Simulation summary

The band of the Ga-O stretch of OH bonded to Ga (one mode per cell) at the reacting site after the step Ga-O-H* + HfCl4 → Ga-O-HfCl3* + HCl (earlier: GaMe3 binds at O-H and loses Me as CH4, then H2O replaces the grafted group's Me with OH, releasing CH4 (twice)) on α-cristobalite SiO2(101) with 4.9 single silanols per nm² (1.6 nm² cell) was studied in PBEsol (remark: not checked against measurements; another conformer than in r2SCAN+rVV10; the product may have lower forms; less sure, as it couples to atoms that were held), where its IIR per cell (E ⊥ surface) equals 5.1 km/mol.
The band of the antisymmetric Hf-N stretch of NH2 bonded to Hf (2 modes per cell) at the reacting site after the step N-HfCl(NH2)2* + NH3 → N-Hf(NH2)3* + HCl (earlier: HfCl4 binds at N-H and loses Cl as HCl, then NH3 replaces the grafted group's Cl with NH2, releasing HCl (twice)) on β-Si3N4(0001) covered with NH2 (6.0 nm⁻²) and NH (6.0 nm⁻²) (cell covering 1.5 square nanometres) was studied in r2SCAN+rVV10 (remark: not checked against measurements; the product may have lower forms; less sure, as it couples to atoms that were held), where its IIR per cell (E ⊥ surface) equals 5.8 km/mol.
The band of the Sn-H stretch of SnH bonded to three Si (one mode per cell) at the reacting site after the step AsH3(g) → AsH2* + H* (at the two atoms of one dimer (bare Si and bare Sn)) on bare Si(001) slab with the (2×1) reconstruction (cell covering 2.4 square nanometres) was studied in PBEsol (remark: not checked against measurements; the product may have lower forms; rough, from few k-points), where its sum of the two in-plane components of the infrared intensity per cell equals 85 km/mol.